We ran r²SCAN+rVV10 on a cubic CaF<sub>2</sub> (111)/hexagonal Ti (0001) junction (remark: this method missed its lab check) and found that its electronic contribution to the film's out-of-plane dielectric constant is 2.21. When Au (001) on Ta<sub>2</sub>C (0001) is calculated with r²SCAN+rVV10, the work of separation (WoS) is 4.41 J m⁻², the work of adhesion (lesser of the work of separation and twice the metal surface energy) is 2.79 J m⁻², the contact angle (CA) is 0 ° and the interface spacing is 2.13 angstrom. We ran r²SCAN+rVV10 with HSE06 band edges on the hexagonal CuI (11-20)/tetragonal ZrO<sub>2</sub> (001) heterojunction and found that its valence band lineup (CuI measured from ZrO<sub>2</sub>) is 3.51 eV and its conduction band lineup (CuI measured from ZrO<sub>2</sub>) is 0.41 eV. We ran r2SCAN meta-GGA on silicon incorporated on aluminum, gallium or indium sites at the interface between In<sub>0.5</sub>Al<sub>0.5</sub>As and the In<sub>0.5</sub>Ga<sub>0.5</sub>As(001) substrate (1.44 × 10¹⁴ atoms per square centimeter) and found that its energy change on moving the impurity from the main interface site to the Ga site in the bulk of In<sub>0.5</sub>Ga<sub>0.5</sub>As is 0.08 eV, its energy change on moving the impurity from the main interface site to the In site in the bulk of In<sub>0.5</sub>Ga<sub>0.5</sub>As is -0.03 eV, its energy change on moving the impurity from the main interface site to the indium site in the eighth atomic layer of In<sub>0.5</sub>Ga<sub>0.5</sub>As is -0.03 eV, its site energy w.r.t. the main interface site (substituting for Ga, 4th In<sub>0.5</sub>Ga<sub>0.5</sub>As atomic layer) is 0.13 eV, its site energy w.r.t. the main interface site (substituting for In, 4th In<sub>0.5</sub>Ga<sub>0.5</sub>As atomic layer) is 0.00 eV and its relative energy (Ga site in the 2nd atomic layer of In<sub>0.5</sub>Ga<sub>0.5</sub>As vs. main interface site) is 0.17 eV.